Simulation summary

Formula & Symmetry & Case & Method & Remark & Result \\
\hline
Sc$_4$O$_3$Se$_3$ & P2/m & - & SevenNet-0 (machine-learned potential) & - & formation energy -2.34 eV per atom \\
niobium tungsten molybdenum silicide NbW$_2$MoSi$_8$ & Cmmm & -3% (100) biaxial strain & PBEsol & - & atomic volume 12.9 Å^3/atom \\
defect chalcopyrite CdAl2Te4 & I-4 & +1.5% biaxial strain in the (001) plane & LDA & - & hole effective mass m$_h$* harmonically averaged over directions 0.274 m_0; total energy per atom referenced to zero strain 1.564 meV/atom; half-trace of the in-plane stress tensor (compression negative) 0.560 GPa \\
strontium hafnium titanium oxide Sr$_2$HfTiO$_6$ & P4/mmm & +3% axial strain in the [100] direction & PBEsol & - & lattice constant c 4.000 Å; ρ$_{calc}$ 6.368 g/cm3; mean nearest-neighbour distance 2.140 Å; shortest Hf–neighbor distance in the first coordination shell 2.000 Å; maximum first-shell bond length around hafnium 2.066 Å; average strain perpendicular to the loading direction -0.726 % \\
ordered Ga$_{0.5}$Al$_{0.5}$As & C2 & - & SCAN & doubtful: it includes the strain energy of another functional's geometry & formation energy -0.49 eV per atom \\
CdZn$_2$S$_2$Se & I$\bar{4}$m2 & +2% axial strain in the [100] direction & PBEsol & without LO-TO splitting & highest Γ-point phonon frequency 302 cm-1 \\
intermetallic Li$_4$Pd$_2$AgAl & R$\bar{3}$m & - & MACE-MPA-0 (machine-learned potential) & - & atomic volume 14.2 Å^3/atom \\
beta-Si3N4 & P63/m & - & PBEsol & - & E − E(Fd$\bar{3}$m) -78.21 meV/atom \\